DFT results

compound & symmetry & system & method & result \\
\hline
VTaGe4 & Pmc21 & +2% uniaxial strain along [001] & SevenNet-0 (machine-learned potential) & elastic strain energy 1.937 meV atom⁻¹; uniaxial stress (tension positive) 1.902 GPa \\
InS & - & sheet, +6% biaxial strain in its plane & PBEsol+D3 & IP 6.1 eV \\
Li₆NBr₃ & I4/m & space group Cm before optimization & HSE06@PBE & theoretical minimum vertical band gap 3.502 eV \\
TiNbCo6 & P4/mmm & - & MACE-MPA-0 (machine-learned potential) & VRH shear modulus G 97.73 GPa; E_Hill 253.2 GPa; elastic modulus C11 293.9 GPa; elastic modulus C12 163.4 GPa; elastic modulus C13 166.9 GPa; elastic modulus C33 273.8 GPa \\
Mg₂NaRbF₆ & P4/mmm & - & PET-MAD-S 1.6 (machine-learned potential) & elastic modulus C44 40.01 GPa; VRH Poisson's ratio 0.253; longitudinal wave velocity of the polycrystalline aggregate 6.259 km/s; transverse sound velocity v_t of the polycrystalline aggregate 3.598 km/s; Debye temperature from elastic constants 512.2 K \\
NbHfC₂ & Fmmm & - & PET-OMat-S (machine-learned potential) & heat of formation -0.8 eV/atom \\
TiAs & P63/mmc & started as P63/mmc & PET-OMat-S (machine-learned potential) & VRH shear modulus G 68.46 GPa; E_Hill 172.0 GPa; elastic modulus C11 176.6 GPa; elastic modulus C12 74.34 GPa; elastic modulus C13 91.93 GPa; elastic modulus C33 192.2 GPa \\
Cd₂SSe & R3m & - & PBEsol+U & average electron effective mass 0.07 m₀ \\